Computed values

formula, case, theory, remark, ¹⁷O isotropic hyperfine coupling constant [MHz], ¹⁷O hyperfine principal value (smallest in magnitude) [MHz], ¹⁷O hyperfine coupling Ayy (intermediate-magnitude principal value) [MHz], largest-magnitude ¹⁷O A-tensor principal component [MHz]
amorphous InGaZnO4 (cooled at 3 K/ps), "O atom (neighbours Ga at 1.85 Å (which has 4 O), In at 2.14 Å (4 O), Zn at 2.17 Å (4 O), Zn at 2.48 Å (5 O); 1.66 Å from the defect) at an O vacancy (charge +1; the missing O was bonded to 1 In, 1 Ga and 1 Zn; nearest metals In at 1.8 Å, Ga at 2.2 Å, Zn at 2.2 Å, Zn at 2.8 Å and Ga at 3.0 Å)", LAK on r²SCAN geometries, not checked against measurements; a learned potential made the glass; it may ionize in a larger cell; this form is never the stable one in HSE06, -79.0, -67.0, -68.0, -102
a-Ga₂O₃, "O atom (neighbours Ga at 1.88 Å (which has 5 O), Ga at 1.91 Å (3 O), Ga at 2.02 Å (5 O); 2.14 Å from the defect) at an O vacancy (charge +1; the missing O was bonded to 3 Ga; nearest metals Ga at 1.7 Å, Ga at 2.1 Å, Ga at 2.4 Å, Ga at 2.6 Å and Ga at 3.3 Å)", r²SCAN, not checked against measurements; a learned potential made the glass; this form is never the stable one in HSE06, -53.4, -40.2, -40.5, -79.5
amorphous InGaZnO_x (In/Ga/Zn molar ratio 1/1/2), "O atom (neighbours Zn at 1.94 Å (which has 4 O), In at 2.16 Å (6 O), In at 2.21 Å (4 O), In at 2.22 Å (5 O); 2.89 Å from the defect) at an O vacancy holding two H (charge +1; as H2; the missing O was bonded to 2 In and 2 Zn; nearest metals In at 2.1 Å, Zn at 2.3 Å, In at 2.6 Å, Zn at 3.0 Å and Ga at 3.4 Å)", LAK on r²SCAN geometries, not checked against measurements; a learned potential made the glass; it may ionize in a larger cell; this form is never the stable one in HSE06, -95.0, -86.0, -86.0, -112
amorphous InGaZnO_x (In/Ga/Zn molar ratio 5/1/6), "O atom (neighbours Zn at 1.86 Å (which has 4 O), Zn at 1.89 Å (4 O), In at 2.05 Å (3 O); 3.53 Å from the defect) at an O vacancy (charge +1; the missing O was bonded to 2 In and 2 Zn; nearest metals In at 2.0 Å, Zn at 2.1 Å, In at 2.2 Å, Zn at 2.6 Å and Ga at 3.6 Å)", r²SCAN, not checked against measurements; a learned potential made the glass; this form is never the stable one in HSE06, -20.9, -11.0, -11.1, -40.6
amorphous gallium zinc oxide with an atomic Ga:Zn ratio of 2:1, "O atom (neighbours Ga at 1.81 Å (which has 4 O), Ga at 1.86 Å (3 O), Zn at 1.98 Å (5 O); 2.92 Å from the defect) at an O vacancy (charge +1; the missing O was bonded to 2 Ga and 2 Zn; nearest metals Ga at 1.8 Å, Zn at 2.1 Å, Ga at 2.4 Å, Zn at 2.5 Å and Ga at 3.4 Å)", HSE06 on r²SCAN geometries, not checked against measurements; a learned potential made the glass; this form is never the stable one in HSE06, -52.5, -41.9, -42.3, -73.2
amorphous indium zinc oxide with an atomic In:Zn ratio of 1:2, "O atom (neighbours Zn at 2.04 Å (which has 4 O), In at 2.13 Å (4 O), In at 2.22 Å (6 O), In at 2.31 Å (6 O); 2.98 Å from the defect) at an O vacancy (charge +1; the missing O was bonded to 4 In; nearest metals In at 1.9 Å, In at 2.1 Å, In at 2.5 Å, Zn at 2.9 Å and In at 2.9 Å)", LAK on r²SCAN geometries, not checked against measurements; a learned potential made the glass; it may ionize in a larger cell; this form is never the stable one in HSE06, -65.3, -52.3, -52.9, -90.7
amorphous indium zinc oxide with an atomic In:Zn ratio of 1:3, "O atom (neighbours Zn at 1.92 Å (which has 3 O), Zn at 1.93 Å (4 O), Zn at 2.01 Å (4 O), In at 2.13 Å (6 O); 2.42 Å from the defect) with the most spin in its sphere at interstitial H (charge 0; as H on metal; nearest metals Zn at 1.6 Å, Zn at 1.7 Å, Zn at 2.8 Å, In at 2.9 Å and Zn at 3.4 Å)", HSE06 on r²SCAN geometries, a learned potential made the glass; the structure isn't a minimum in HSE06; this form is never the stable one in HSE06, -28.9, 4.9, 5.6, -97.2